DFT results

1. Ni2Sc2O7 (Fd-3m): r2SCAN+U averaged Ni self-IFC 560 N/m, averaged Sc self-IFC 190 N/m, averaged O self-IFC 255 N/m